Simulation summary

r2SCAN+SOC predicts that Mg3Cd3Pt4Au2 (space group I4/mmm) has a formation energy of -0.54 eV/atom.
DFT (PBEsol) predicts that LiYC (space group F-43m, no. 216) (remark: without LO-TO splitting) has a highest zone-center phonon of 444 cm-1.
DFT-LDA gives ZrNbTa<sub>2</sub>Ge<sub>2</sub> (space group P4mm, no. 99) a volume of 17.1 Å³/atom.
r2SCAN meta-GGA predicts that Cu<sub>2</sub>SiS<sub>3</sub> (space group Cmc2<sub>1</sub>, no. 36) (+2% [100] uniaxial strain) (remark: without LO-TO splitting) has a highest zone-center phonon of 545 cm-1.